Simulation summary

With PBEsol, we obtain for GeSi3 in P3m1, trigonal a lattice constant a of 3.870 angstrom and a cell parameter along the c axis of 19.19 angstrom.
Calculations on PbMgSSe(11-20) in R3m, rhombohedral (8.0 Å film) with MACE-MPA-0 (machine-learned potential) yield a surface energy γ of 0.26 J/m^2.
With PET-MAD-S 1.6 (machine-learned potential), we obtain for Sn2GeSeTe2 in P3m1, trigonal a VRH shear modulus G of 18.17 GPa, a modulus of elasticity (Hill average) of 44.72 GPa, an elastic stiffness constant C11 of 66.96 GPa, an elastic stiffness constant C12 of 16.27 GPa, an elastic stiffness constant C13 of 20.02 GPa and an elastic stiffness constant C33 of 26.43 GPa.
Calculations on In2SeS in P63mc, hexagonal with r2SCAN+D3(BJ) yield a V/N of 28.1 A^3/atom.
With GFN1-xTB (tight binding), we obtain for Sn3SiGe4 in P-43m, cubic a V/N of 26.7 A^3/atom.
With PBEsol, we obtain for the neutral V_Mo defect in molybdenum mononitride in P3m1, trigonal (36-atom cell) an average outward breathing displacement of the defect's nearest neighbours of 0.056 angstrom and a greatest distance moved by any host atom of 0.108 angstrom.
Calculations on WZ indium phosphide(10-10) (7.3 Å film) with PBE yield an average nearest-neighbour interatomic distance of 2.522 angstrom, a vertical distance between the film's topmost and bottommost nuclei of 5.436 angstrom and a shortest interatomic contact of 2.482 angstrom.
With MACE-MPA-0 (machine-learned potential), we obtain for AlCu(010) in P21/m, monoclinic (8.1 Å film) a surface energy γ of 1.32 J/m^2.
Calculations on a (001)-oriented surface of stranskiite (CuZn2As2O8) (12.6 Å film) with r2SCAN yield an average nearest-neighbour interatomic distance of 1.745 angstrom, a vertical distance between the film's topmost and bottommost nuclei of 11.04 angstrom and a shortest interatomic contact of 1.665 angstrom.
With AM05, we obtain for a neutral O interstitial in Hf3ZrO8 in I-42m (24-atom cell, from the pure elements) (remark: doubtful: it includes the strain energy of another functional's geometry) a formation energy E_f of 2.07 eV.
Calculations on a neutral Te-on-Mo antisite in WMoS3Te in P3m1 (24-atom cell, from the pure elements) with PBE+D3(BJ) yield a formation energy E_f of 4.56 eV.
With HSE06@PBE, we obtain for a sheet of Ga2SeS in P3m1, trigonal (2 layers) a calculated direct gap Eg,dir of 2.503 eV.
With PBEsol, we obtain for chromium niobate in I-4m2, tetragonal a V/N of 11.8 A^3/atom.
Calculations on a sheet of In6Te2Se3S in Cm, monoclinic (1 layer) with revPBE+D3(BJ) yield a calculated direct gap Eg,dir of 1.611 eV.
With r2SCAN+D3(BJ)-ATM, we obtain for Al substituting for Zn in Cu2ZnSiSe4 in I-4 (1 in 4) an energy of substitution of 1.12 eV.
Calculations on CdHgZn3S5 in R3m, rhombohedral with Stillinger-Weber (force field) yield a VRH shear modulus G of 31.39 GPa, a modulus of elasticity (Hill average) of 83.68 GPa, an elastic stiffness constant C11 of 134.3 GPa, an elastic stiffness constant C12 of 61.38 GPa, an elastic stiffness constant C13 of 57.89 GPa and an elastic stiffness constant C33 of 129.4 GPa.
With PBE+D3(BJ), we obtain for a sheet of antimony selenide in Pnma, orthorhombic (1 layer) a calculated band gap of 0.81 eV. Experimentally, bulk Sb2Se3 (Pnma) has a band gap of 1.2 eV (300 K).
Calculations on WC-type tantalum carbide(11-20) (7.6 Å film) with r2SCAN+SOC (remark: doubtful) yield a mean density of states in a window of roughly ±0.2 eV centred on EF of 0.328 states/eV per atom.
With HSEsol, we obtain for a sheet of BiSbSeTe2 (remark: doubtful) an EA of 4.19 eV.
With PBEsol, we obtain for CdMgSSe(11-20) in P3m1, trigonal (4.2 Å film) a calculated direct gap Eg,dir of 2.776 eV.
Calculations on the O_N defect (next to 6 Nb) in TaNb3C2N2 in Pmm2, orthorhombic (12.5% O) with PBEsol yield a mean density of states in a window of roughly ±0.4 eV centred on EF of 0.486 states/eV per atom.
Calculations on PtSeTe(11-20) in P3m1, trigonal (5.9 Å film) with PBEsol yield an average nearest-neighbour interatomic distance of 2.510 angstrom, a vertical distance between the film's topmost and bottommost nuclei of 3.723 angstrom and a shortest interatomic contact of 2.430 angstrom.
Calculations on Cs4PF(100) in Pmn21, orthorhombic (5.7 Å film) with WC yield a surface energy γ of 0.19 J/m^2.
With PBEsol, we obtain for the Ge_P defect (site 1 of 2) in In3P2As in P3m1, trigonal (25% Ge) a calculated E_gap (HOMO-LUMO) of 0.000 eV.